Computed values

When Ca3AlGa2Si2NbO14 (C2) (+1% uniaxial strain along [100], other dimensions held) is calculated with DFT-HSE06, the calculated lowest direct band-gap energy E_dir is 5.510 eV.

We ran sX-LDA on GaCl2Br (C2/m) (external pressure of 6 GPa) and found that its calculated lowest direct band-gap energy E_dir is 4.674 eV.

When Hf2PtSe3Te3 (Cm) is calculated with DFT (LDA) (remark: doubtful: the gap is so narrow that the bands may be crossed or inverted), the calculated lowest direct band-gap energy E_dir is 0.246 eV.

We ran DFT-HSE06 on Pb3ZnSe4 (Amm2) and found that its calculated lowest direct band-gap energy E_dir is 0.889 eV and its hole effective mass (harmonic mean over directions) is 0.268 m0.

When HfTi2S5Se (P3m1) is calculated with HSE06+D3(BJ) (remark: doubtful), the calculated lowest direct band-gap energy E_dir is 0.647 eV.

When Sr2TaNbO7 (Cm) (ε_biax = -4.5% in the (001) plane) is calculated with mBJ, the calculated lowest direct band-gap energy E_dir is 5.227 eV.

When PtCl3I (C2/m) (+1.2% biaxial strain in the (001) plane) is calculated with LC-ωPBE+SOC, the calculated lowest direct band-gap energy E_dir is 6.087 eV.

We ran r2SCANh on ordered Mg0.5Hg0.5Se0.25Te0.75 (P-4m2) and found that its calculated lowest direct band-gap energy E_dir is 1.365 eV.